r2SCAN+D3(BJ) gives arsenic monoselenide (C2/c) (at 3 gigapascals) (remark: doubtful) an electron effective mass m* of 0.50 m0.
PET-MAD-S 1.6 (machine-learned potential) gives Al8Cd (I4/mmm) a c44 of 33.04 GPa, a Poisson's ratio (Voigt–Reuss–Hill average) of 0.341, a longitudinal sound velocity vl (polycrystalline) of 5.787 km/s, an aggregate shear-wave velocity VS of 2.844 km/s and a ΘD (elastic) of 372.0 K.
r²SCAN predicts that Mg2ZrCu (I4/mmm) has a volume per atom of 19.1 Å³ per atom.
HSE06 gives Zr7AlN2 (Fm-3m) a bulk modulus B of 149 GPa.
SOGGA predicts that Al5Ir2NiCo2 (P-1) has a density of states N(E) averaged over approximately EF ± 0.4 eV of 0.432 states/eV per atom.
r²SCAN predicts that PtTi5 (C2/m) has an E_form of -0.37 eV atom⁻¹.
GGA-PBEsol predicts that Mn3Ti5 (P4/mmm) (constrained to the Zr5Mn3 lattice) (remark: doubtful) has a magnetic moment of 0.16 Bohr magnetons per atom.
HSE06 predicts that Mn7Ge (Fm-3m) has a density of states N(E) averaged over approximately EF ± 0.2 eV of 0.405 states/eV per atom, a spin polarisation near the Fermi level of -22.50 % and a maximum atom-resolved spin moment of 4.052 μB.